Q: What does SG4 give for Ag4PdSr in P-6m2 (-3% (10-10) biaxial strain)?
A: The D(E) averaged from about 0.2 eV below to about 0.2 eV above EF is 0.280 states/eV per atom, the energy difference ΔE with respect to the unstrained lattice is 18.98 meV/atom and the direction-averaged in-plane stress σip (positive for tension) is -4.978 GPa.

Q: What does MS-PBEl give for RuCo2GeSi2 in P4mm?
A: The D(E) averaged from about 0.2 eV below to about 0.2 eV above EF is 0.214 states/eV per atom, the electron spin polarization in an energy window around EF is 18.37 % and the maximum local spin moment is 0.945 Bohr magnetons.

Task: estimate the r2SCAN result for SnMo2C in P-6m2.
Answer: D(E) averaged from about 0.2 eV below to about 0.2 eV above EF 0.722 states/eV per atom, avg. Fermi velocity vF 4.520 10⁵ m/s, direction-averaged Drude plasma frequency 5.548 eV, Drude plasma frequency for light polarized in the basal plane 6.115 eV, c-axis Drude plasma frequency 4.187 eV and directionally averaged resistivity–mean free path product 8.306 10⁻¹⁶ Ω m²

Task: estimate the PBEsol result for GaB3As3P in P3m1.
Answer: D(E) averaged from about 0.2 eV below to about 0.2 eV above EF 0.129 states/eV per atom